First-principles data

orthorhombic VFeB3 (Cmcm)
functional: r2SCAN meta-GGA
states at the Fermi level per eV per atom of its element (V 3d): 0.89
states at the Fermi level per eV per atom of its element (Fe 3d): 0.75
states at the Fermi level per eV per atom of its element (B 2p): 0.047